At the HSE06 with spin–orbit coupling level, n-type carriers in ZnCu2SiSe2S2 in Fmm2, No. 42 shows a Seebeck coefficient at 300 K (doping 1e+18 per cm³) of -290 μV/K, a Seebeck coefficient at 300 K (doping 1e+19 per cm³) of -119 μV/K and a Seebeck coefficient at 300 K (doping 1e+20 per cm³) of -42 μV/K. At the HSE06 with spin–orbit coupling level, holes in Pt2GeO6 in C2/m shows a Seebeck coefficient at 300 K (doping 1e+18 per cm³) of 702 μV/K, a Seebeck coefficient at 300 K (doping 1e+19 per cm³) of 504 μV/K, a Seebeck coefficient at 300 K (doping 1e+20 per cm³) of 308 μV/K and a Seebeck coefficient at 300 K (doping 1e+21 per cm³) of 131 μV/K. At the r²SCAN with spin–orbit coupling level, n-type carriers in SrLiN in P4_2/mmc, No. 131 (remark: The undoped crystal's own electrons and holes change the coefficient by 10 μV/K or more up to 10¹⁸ per cm³ at 900 K, and the second set's often at heavier doping and lower temperature too. Those values hang on the gap, and on giving electrons and holes the same relaxation time. r2SCAN usually makes a gap too narrow. HSE06 gives these bands a gap of 1.14 eV) shows a Seebeck coefficient at 300 K (doping 1e+18 per cm³) of -330 μV/K, a Seebeck coefficient at 300 K (doping 1e+19 per cm³) of -149 μV/K and a Seebeck coefficient at 300 K (doping 1e+20 per cm³) of -41 μV/K. At the r²SCAN with spin–orbit coupling level, mobile holes (h⁺) in GaZn2AgS4 in I-42m, No. 121 shows a Seebeck coefficient at 300 K (doping 1e+18 per cm³) of 626 μV/K, a Seebeck coefficient at 300 K (doping 1e+19 per cm³) of 429 μV/K, a Seebeck coefficient at 300 K (doping 1e+20 per cm³) of 245 μV/K and a Seebeck coefficient at 300 K (doping 1e+21 per cm³) of 100 μV/K. According to HSE06 with spin–orbit coupling, n-type carriers in rhombohedral TaAgO3 in R3c, No. 161 has a Seebeck coefficient at 300 K (doping 1e+18 per cm³) of -594 μV/K, a Seebeck coefficient at 300 K (doping 1e+19 per cm³) of -397 μV/K, a Seebeck coefficient at 300 K (doping 1e+20 per cm³) of -211 μV/K and a Seebeck coefficient at 300 K (doping 1e+21 per cm³) of -70 μV/K. According to r²SCAN with spin–orbit coupling, mobile holes (h⁺) in In3Rh in P4_2/mnm, No. 136 (remark: The undoped crystal's own electrons and holes change the coefficient by 10 μV/K or more up to 10²¹ per cm³ at 300 K, up to 10²¹ at 600 K and up to 10²¹ at 900 K, and the second set's often at heavier doping and lower temperature too. Those values, of which some even have their sign reversed, hang on the overlap, and on giving electrons and holes the same relaxation time. HSE06 gives these bands no gap) has a Seebeck coefficient at 300 K (doping 1e+18 per cm³) of -2 μV/K, a Seebeck coefficient at 300 K (doping 1e+19 per cm³) of -2 μV/K, a Seebeck coefficient at 300 K (doping 1e+20 per cm³) of -3 μV/K and a Seebeck coefficient at 300 K (doping 1e+21 per cm³) of -8 μV/K. According to r²SCAN with spin–orbit coupling, mobile holes (h⁺) in Bi2MgCaBa in Cmc2_1, No. 36 (remark: The undoped crystal's own electrons and holes change the coefficient by 10 μV/K or more up to 10¹⁸ per cm³ at 300 K, up to 10¹⁹ at 600 K and up to 10²⁰ at 900 K, and the second set's often at heavier doping and lower temperature too. Those values, of which some even have their sign reversed, hang on the gap, and on giving electrons and holes the same relaxation time. r2SCAN usually makes a gap too narrow. HSE06 gives these bands a gap of 0.11 eV) has a Seebeck coefficient at 300 K (doping 1e+18 per cm³) of 120 μV/K, a Seebeck coefficient at 300 K (doping 1e+19 per cm³) of 122 μV/K and a Seebeck coefficient at 300 K (doping 1e+20 per cm³) of 47 μV/K. At the HSE06 with spin–orbit coupling level, mobile holes (h⁺) in BiAg5F8 in I-4m2, No. 119 shows a Seebeck coefficient at 300 K (doping 1e+18 per cm³) of 710 μV/K, a Seebeck coefficient at 300 K (doping 1e+19 per cm³) of 511 μV/K, a Seebeck coefficient at 300 K (doping 1e+20 per cm³) of 313 μV/K and a Seebeck coefficient at 300 K (doping 1e+21 per cm³) of 124 μV/K. At the r²SCAN with spin–orbit coupling level, n-type carriers in MgCu2SiSe3S in Cm, No. 8 shows a Seebeck coefficient at 300 K (doping 1e+18 per cm³) of -286 μV/K, a Seebeck coefficient at 300 K (doping 1e+19 per cm³) of -116 μV/K and a Seebeck coefficient at 300 K (doping 1e+20 per cm³) of -32 μV/K. According to r²SCAN with spin–orbit coupling, n-type carriers in RhLi3H4 in Cmcm, No. 63 (remark: The undoped crystal's own electrons and holes change the coefficient by 10 μV/K or more up to 10¹⁹ per cm³ at 600 K and up to 10¹⁹ at 900 K, and the second set's often at heavier doping and lower temperature too. Those values hang on the gap, and on giving electrons and holes the same relaxation time. r2SCAN usually makes a gap too narrow. HSE06 gives these bands a gap of 1.00 eV) has a Seebeck coefficient at 300 K (doping 1e+18 per cm³) of -454 μV/K, a Seebeck coefficient at 300 K (doping 1e+19 per cm³) of -262 μV/K, a Seebeck coefficient at 300 K (doping 1e+20 per cm³) of -110 μV/K and a Seebeck coefficient at 300 K (doping 1e+21 per cm³) of -44 μV/K. At the r²SCAN with spin–orbit coupling level, holes in CaTiGeO5 in C2/c shows a Seebeck coefficient at 300 K (doping 1e+18 per cm³) of 728 μV/K, a Seebeck coefficient at 300 K (doping 1e+19 per cm³) of 530 μV/K, a Seebeck coefficient at 300 K (doping 1e+20 per cm³) of 334 μV/K and a Seebeck coefficient at 300 K (doping 1e+21 per cm³) of 154 μV/K. According to r²SCAN with spin–orbit coupling, mobile holes (h⁺) in Zn4Te3Se in P-43m, No. 215 has a Seebeck coefficient at 300 K (doping 1e+18 per cm³) of 462 μV/K, a Seebeck coefficient at 300 K (doping 1e+19 per cm³) of 268 μV/K, a Seebeck coefficient at 300 K (doping 1e+20 per cm³) of 105 μV/K and a Seebeck coefficient at 300 K (doping 1e+21 per cm³) of 32 μV/K. According to r²SCAN with spin–orbit coupling, mobile holes (h⁺) in SnHgAg2Te3S in Cm, No. 8 (remark: The undoped crystal's own electrons and holes change the coefficient by 10 μV/K or more up to 10¹⁸ per cm³ at 300 K, up to 10¹⁹ at 600 K and up to 10²⁰ at 900 K, and the second set's often at heavier doping and lower temperature too. Those values, of which some even have their sign reversed, hang on the gap, and on giving electrons and holes the same relaxation time. r2SCAN usually makes a gap too narrow. HSE06 gives these bands a gap of 0.43 eV) has a Seebeck coefficient at 300 K (doping 1e+18 per cm³) of 292 μV/K, a Seebeck coefficient at 300 K (doping 1e+19 per cm³) of 206 μV/K, a Seebeck coefficient at 300 K (doping 1e+20 per cm³) of 108 μV/K and a Seebeck coefficient at 300 K (doping 1e+21 per cm³) of 61 μV/K. At the HSE06 with spin–orbit coupling level, n-type carriers in Ga2BaO3S in Imm2, No. 44 shows a Seebeck coefficient at 300 K (doping 1e+18 per cm³) of -359 μV/K, a Seebeck coefficient at 300 K (doping 1e+19 per cm³) of -174 μV/K and a Seebeck coefficient at 300 K (doping 1e+20 per cm³) of -50 μV/K. At the r²SCAN with spin–orbit coupling level, electrons in CdP2 in I4122 (remark: The undoped crystal's own electrons and holes change the coefficient by 10 μV/K or more up to 10¹⁸ per cm³ at 900 K, and the second set's often at heavier doping and lower temperature too. Those values hang on the gap, and on giving electrons and holes the same relaxation time. r2SCAN usually makes a gap too narrow. HSE06 gives these bands a gap of 1.36 eV) shows a Seebeck coefficient at 300 K (doping 1e+18 per cm³) of -404 μV/K, a Seebeck coefficient at 300 K (doping 1e+19 per cm³) of -213 μV/K and a Seebeck coefficient at 300 K (doping 1e+20 per cm³) of -68 μV/K. At the r²SCAN with spin–orbit coupling level, mobile holes (h⁺) in Mg2BiYO6 in R3, No. 146 (remark: The holes are so heavy that they may hop rather than move in bands, which the calculation assumes) shows a Seebeck coefficient at 300 K (doping 1e+18 per cm³) of 831 μV/K, a Seebeck coefficient at 300 K (doping 1e+19 per cm³) of 632 μV/K, a Seebeck coefficient at 300 K (doping 1e+20 per cm³) of 434 μV/K and a Seebeck coefficient at 300 K (doping 1e+21 per cm³) of 236 μV/K. At the HSE06 with spin–orbit coupling level, mobile holes (h⁺) in In2Ag2Te3S in C2, No. 5 shows a Seebeck coefficient at 300 K (doping 1e+18 per cm³) of 411 μV/K, a Seebeck coefficient at 300 K (doping 1e+19 per cm³) of 231 μV/K, a Seebeck coefficient at 300 K (doping 1e+20 per cm³) of 110 μV/K and a Seebeck coefficient at 300 K (doping 1e+21 per cm³) of 38 μV/K. According to r²SCAN with spin–orbit coupling, n-type carriers in PbFCl-type LaSF has a Seebeck coefficient at 300 K (doping 1e+18 per cm³) of -413 μV/K, a Seebeck coefficient at 300 K (doping 1e+19 per cm³) of -221 μV/K and a Seebeck coefficient at 300 K (doping 1e+20 per cm³) of -73 μV/K. At the HSE06 with spin–orbit coupling level, mobile holes (h⁺) in CdMg3S4 in P-43m, No. 215 shows a Seebeck coefficient at 300 K (doping 1e+18 per cm³) of 662 μV/K, a Seebeck coefficient at 300 K (doping 1e+19 per cm³) of 465 μV/K, a Seebeck coefficient at 300 K (doping 1e+20 per cm³) of 274 μV/K and a Seebeck coefficient at 300 K (doping 1e+21 per cm³) of 117 μV/K. According to r²SCAN with spin–orbit coupling, n-type carriers in Ti2Lu2O7 in C2/m, No. 12 (remark: The electrons are so heavy that they may hop rather than move in bands, which the calculation assumes) has a Seebeck coefficient at 300 K (doping 1e+18 per cm³) of -771 μV/K, a Seebeck coefficient at 300 K (doping 1e+19 per cm³) of -572 μV/K, a Seebeck coefficient at 300 K (doping 1e+20 per cm³) of -375 μV/K and a Seebeck coefficient at 300 K (doping 1e+21 per cm³) of -187 μV/K. According to HSE06 with spin–orbit coupling, n-type carriers in Bi2AlLiRb2 in Ibam, No. 72 has a Seebeck coefficient at 300 K (doping 1e+18 per cm³) of -192 μV/K, a Seebeck coefficient at 300 K (doping 1e+19 per cm³) of -65 μV/K, a Seebeck coefficient at 300 K (doping 1e+20 per cm³) of -108 μV/K and a Seebeck coefficient at 300 K (doping 1e+21 per cm³) of -75 μV/K. At the r²SCAN with spin–orbit coupling level, n-type carriers in VAgK2S4 in Fddd, No. 70 (remark: The undoped crystal's own electrons and holes change the coefficient by 10 μV/K or more up to 10¹⁸ per cm³ at 900 K, and the second set's often at heavier doping and lower temperature too. Those values hang on the gap, and on giving electrons and holes the same relaxation time. r2SCAN usually makes a gap too narrow. HSE06 gives these bands a gap of 2.31 eV; The electrons are so heavy that they may hop rather than move in bands, which the calculation assumes) shows a Seebeck coefficient at 300 K (doping 1e+18 per cm³) of -702 μV/K, a Seebeck coefficient at 300 K (doping 1e+19 per cm³) of -504 μV/K, a Seebeck coefficient at 300 K (doping 1e+20 per cm³) of -307 μV/K and a Seebeck coefficient at 300 K (doping 1e+21 per cm³) of -127 μV/K. According to r²SCAN with spin–orbit coupling, n-type carriers in BeSe in P4_2/mnm, No. 136 has a Seebeck coefficient at 300 K (doping 1e+18 per cm³) of -451 μV/K, a Seebeck coefficient at 300 K (doping 1e+19 per cm³) of -257 μV/K, a Seebeck coefficient at 300 K (doping 1e+20 per cm³) of -94 μV/K and a Seebeck coefficient at 300 K (doping 1e+21 per cm³) of -30 μV/K. According to HSE06 with spin–orbit coupling, holes in Sc(NH3)Cl3 in P-1 has a Seebeck coefficient at 300 K (doping 1e+18 per cm³) of 629 μV/K, a Seebeck coefficient at 300 K (doping 1e+19 per cm³) of 431 μV/K, a Seebeck coefficient at 300 K (doping 1e+20 per cm³) of 237 μV/K and a Seebeck coefficient at 300 K (doping 1e+21 per cm³) of 81 μV/K. At the r²SCAN with spin–orbit coupling level, mobile holes (h⁺) in sulvanite NbCu3Se4 in P-43m, No. 215 shows a Seebeck coefficient at 300 K (doping 1e+18 per cm³) of 554 μV/K, a Seebeck coefficient at 300 K (doping 1e+19 per cm³) of 359 μV/K, a Seebeck coefficient at 300 K (doping 1e+20 per cm³) of 182 μV/K and a Seebeck coefficient at 300 K (doping 1e+21 per cm³) of 64 μV/K. At the HSE06 with spin–orbit coupling level, electrons in ZnIn4P4S in R3m shows a Seebeck coefficient at 300 K (doping 1e+18 per cm³) of -223 μV/K, a Seebeck coefficient at 300 K (doping 1e+19 per cm³) of -76 μV/K and a Seebeck coefficient at 300 K (doping 1e+20 per cm³) of -21 μV/K. According to r²SCAN with spin–orbit coupling, mobile holes (h⁺) in GaScSr2S5 in Cmc2_1, No. 36 has a Seebeck coefficient at 300 K (doping 1e+18 per cm³) of 572 μV/K, a Seebeck coefficient at 300 K (doping 1e+19 per cm³) of 376 μV/K, a Seebeck coefficient at 300 K (doping 1e+20 per cm³) of 197 μV/K and a Seebeck coefficient at 300 K (doping 1e+21 per cm³) of 70 μV/K. At the r²SCAN with spin–orbit coupling level, mobile holes (h⁺) in MgGeN2 in I-42d, No. 122 shows a Seebeck coefficient at 300 K (doping 1e+18 per cm³) of 594 μV/K, a Seebeck coefficient at 300 K (doping 1e+19 per cm³) of 402 μV/K, a Seebeck coefficient at 300 K (doping 1e+20 per cm³) of 246 μV/K and a Seebeck coefficient at 300 K (doping 1e+21 per cm³) of 130 μV/K. At the HSE06 with spin–orbit coupling level, mobile holes (h⁺) in La2SiO5 in C2/c, No. 15 (remark: The holes are so heavy that they may hop rather than move in bands, which the calculation assumes) shows a Seebeck coefficient at 300 K (doping 1e+18 per cm³) of 700 μV/K, a Seebeck coefficient at 300 K (doping 1e+19 per cm³) of 502 μV/K, a Seebeck coefficient at 300 K (doping 1e+20 per cm³) of 307 μV/K and a Seebeck coefficient at 300 K (doping 1e+21 per cm³) of 129 μV/K. At the r²SCAN with spin–orbit coupling level, electrons in Ag3SbSe4 in I-42m (remark: The undoped crystal's own electrons and holes change the coefficient by 10 μV/K or more up to 10¹⁸ per cm³ at 300 K, up to 10¹⁹ at 600 K and up to 10²⁰ at 900 K, and the second set's often at heavier doping and lower temperature too. Those values hang on the gap, and on giving electrons and holes the same relaxation time. r2SCAN can close a real gap. HSE06 gives these bands a gap of 0.45 eV) shows a Seebeck coefficient at 300 K (doping 1e+18 per cm³) of -76 μV/K, a Seebeck coefficient at 300 K (doping 1e+19 per cm³) of -57 μV/K and a Seebeck coefficient at 300 K (doping 1e+20 per cm³) of -63 μV/K. At the r²SCAN with spin–orbit coupling level, holes in BaNpO4(OH)·H2O in P-1 (remark: The undoped crystal's own electrons and holes change the coefficient by 10 μV/K or more up to 10¹⁸ per cm³ at 900 K, and the second set's often at heavier doping and lower temperature too. Those values hang on the gap, and on giving electrons and holes the same relaxation time. r2SCAN usually makes a gap too narrow. HSE06 gives these bands a gap of 3.18 eV; The holes are so heavy that they may hop rather than move in bands, which the calculation assumes) shows a Seebeck coefficient at 300 K (doping 1e+18 per cm³) of 669 μV/K, a Seebeck coefficient at 300 K (doping 1e+19 per cm³) of 471 μV/K, a Seebeck coefficient at 300 K (doping 1e+20 per cm³) of 276 μV/K and a Seebeck coefficient at 300 K (doping 1e+21 per cm³) of 95 μV/K. According to r²SCAN with spin–orbit coupling, electrons in Cu2CdSiS4 in Pmn21 has a Seebeck coefficient at 300 K (doping 1e+18 per cm³) of -308 μV/K, a Seebeck coefficient at 300 K (doping 1e+19 per cm³) of -133 μV/K and a Seebeck coefficient at 300 K (doping 1e+20 per cm³) of -37 μV/K.